We ran r2SCAN (Freysoldt) on threefold vacancy beside Nb and Sc in HfO2 at Δμ(O) = −2 eV and found that its thermal ionisation energy of the first trapped electron is 1.98 eV, its U_eff is 0.352 eV and its binding energy (BE) is 0.591 eV.